1. perovskite (SrHfO₃)_8 cell with Mg occupying 1 and W occupying 1 of the Hf positions, lowest-energy ordering found, stress-free, P-1 symmetry, pseudocubic a ≤ b ≤ c, single-domain clamped crystal at 0 K: r2SCAN+rVV10 with PBEsol's Born charges and ε∞ (remark: this method missed its lab check) average static permittivity ⟨εs⟩ 34.6, zero-frequency relative permittivity along a 38.8, static κ along the b axis 36.8, static permittivity parallel to the c axis 28.3
2. BaZrO₃ (perovskite, 8 f.u. cell, 1 Na in place of Ba, 1 F in place of O), lowest-energy arrangement found, fully relaxed cell, space group Amm2, pseudocubic a ≤ b ≤ c, monodomain at 0 K, strain held fixed: r2SCAN+rVV10 with PBEsol's Born charges and ε∞ (remark: this method missed its lab check; a very soft mode makes the permittivity uncertain along one axis) average static permittivity ⟨εs⟩ 59.2, zero-frequency relative permittivity along a 59.1, static κ along the b axis 59.1, static permittivity parallel to the c axis 59.3
3. perovskite CaTiO3 with 3 Nd for Ca and 3 Al for Ti in 8 formula units, one quasi-random cell, stress-free, space group P1, pseudocubic axes a ≤ b ≤ c, single domain at 0 K and fixed strain: DFT (LDA) (remark: the same calculation in r2SCAN+rVV10 missed its lab check; the perovskite cell's tilts and polarity may come from its cation order; the cell is polar, so this may be a frozen ferroelectric's response; r2SCAN+rVV10 overestimates undoped CaTiO3's permittivity) average static permittivity ⟨εs⟩ 50.6, zero-frequency relative permittivity along a 54.5, static κ along the b axis 61.2, static permittivity parallel to the c axis 36.2
4. tetragonal polymorph of Hf₀.₅Zr₀.₅O₂ (P42/nmc) with 6.25% of its cation sites taken by Sr and 12.5% by Ta, zero pressure, one Hf₁₃Zr₁₃Ta₄Sr₂O₆₄ SQS: DFT (r2SCAN) (remark: the same calculation in r2SCAN+rVV10 missed its lab check; the tetragonal cell is distorted, and is tetragonal only on average) average clamped static dielectric constant 31.1, ε_min^S (static, smallest principal value) 26.9, intermediate principal clamped static permittivity ε^S 31.6, greatest principal value of the static relative permittivity tensor at zero strain change 34.7
5. perovskite BaZrO₃ with 2 substitutional Y_Ba and 1 V_Ba in 8 formula units, lowest-energy configuration found, zero stress, Pmm2, pseudocubic axes a ≤ b ≤ c, single domain at 0 K, clamped strain: r2SCAN+rVV10 with PBEsol's Born charges and ε∞ (remark: this method missed its lab check; the cell is polar, so this may be a frozen ferroelectric's response) average static permittivity ⟨εs⟩ 30.6, zero-frequency relative permittivity along a 28.9, static κ along the b axis 30.0, static permittivity parallel to the c axis 32.8
6. tetragonal polymorph of HfO₂ (P42/nmc) with 12.5% of its cation sites taken by Al and 6.25% by W, zero pressure, one Hf₂₆Al₄W₂O₆₄ SQS: DFT (LDA) (remark: the same calculation in r2SCAN+rVV10 missed its lab check; the tetragonal cell is distorted, and is tetragonal only on average) average clamped static dielectric constant 29.9, ε_min^S (static, smallest principal value) 19.5, intermediate principal clamped static permittivity ε^S 29.0, greatest principal value of the static relative permittivity tensor at zero strain change 41.1
7. perovskite SrZrO3 with 6 Hf for Zr in 8 formula units, one quasi-random cell, stress-free, space group P21/m, pseudocubic axes a ≤ b ≤ c, single domain at 0 K and fixed strain: DFT (LDA) (remark: the same calculation in r2SCAN+rVV10 missed its lab check) average static permittivity ⟨εs⟩ 29.0, zero-frequency relative permittivity along a 30.6, static κ along the b axis 28.1, static permittivity parallel to the c axis 28.3
8. superlattice of alternating (001) layers of perovskite SrTiO₃ and SrHfO₃, 1/3 superlattice, fully relaxed, space group Pc, pseudocubic axes with a ≤ b, single domain, 0 K, clamped strain: r2SCAN+rVV10 with PBEsol's Born charges and ε∞ (remark: not checked against measurements; the cell is polar, so this may be a frozen ferroelectric's response; omits the quantum motion that keeps real SrTiO3 non-polar) average static permittivity ⟨εs⟩ 31.0, zero-frequency relative permittivity along the layer normal 34.0, zero-frequency relative permittivity along a 29.6, static κ along the b axis 29.6, static permittivity parallel to the c axis 34.0
9. monoclinic ZrO₂:(N,Cl) (P21/c, N on 3.12% and Cl on 3.12% of anion sites), Zr₃₂O₆₀N₂Cl₂ supercell, cell shape and volume relaxed to zero stress: hybrid DFT (HSE06) average clamped static dielectric constant 20.0, ε_min^S (static, smallest principal value) 17.0, intermediate principal clamped static permittivity ε^S 20.5, greatest principal value of the static relative permittivity tensor at zero strain change 22.4
10. monoclinic (P21/c) Hf0.25Zr0.75O2 with Si on 6.25% of the cation sites, stress-free, one quasi-random Zr23Hf7Si2O64 cell: DFT (PBEsol) average clamped static dielectric constant 19.1, ε_min^S (static, smallest principal value) 16.4, intermediate principal clamped static permittivity ε^S 19.4, greatest principal value of the static relative permittivity tensor at zero strain change 21.4
11. perovskite SrHfO3 with 1 Ce for Hf in 8 formula units, stress-free, space group P-1, pseudocubic axes a ≤ b ≤ c, single domain at 0 K and fixed strain: DFT (LDA) (remark: the same calculation in r2SCAN+rVV10 missed its lab check) average static permittivity ⟨εs⟩ 29.1, zero-frequency relative permittivity along a 32.2, static κ along the b axis 27.2, static permittivity parallel to the c axis 28.1
12. HfO₂ in the monoclinic P21/c phase, anion-doped with S on 1.56% of anion sites, Hf₃₂O₆₃S supercell, cell shape and volume relaxed to zero stress: DFT (LDA) average clamped static dielectric constant 18.1, ε_min^S (static, smallest principal value) 14.8, intermediate principal clamped static permittivity ε^S 18.7, greatest principal value of the static relative permittivity tensor at zero strain change 20.9